Computed values

According to PBEsol+U, TiYAl2O6 (I-42m, #121) has an electron effective mass of 1.29 m_0.
At the r²SCAN level, YIn2N3 (C2/c) shows an electron effective mass of 0.16 m_0.
According to PBE+SOC, GeTeO4 (Cmmm, #65) (at a pressure of 10 GPa) has an electron effective mass of 0.79 m_0.
According to PBE, MgSn5O6 (Cm, #8) (uniaxial strain ∥ [010]: +2.4%, transverse dimensions constant) (remark: doubtful) has an electron effective mass of 0.48 m_0.
According to LDA, HfZrO4 (Pmmm, #47) has an electron effective mass of 0.73 m_0.
According to rev-vdW-DF2, Al2TeSe (P3m1) has an electron effective mass of 0.50 m_0.
At the PBEsol level, β-NaS (biaxially strained by +1.5% in the (11-20) plane) shows an electron effective mass of 0.46 m_0.
According to r²SCAN, In3GaP4 (Cm, #8) (biaxially strained by +0.75% in the (001) plane) has an electron effective mass of 0.08 m_0.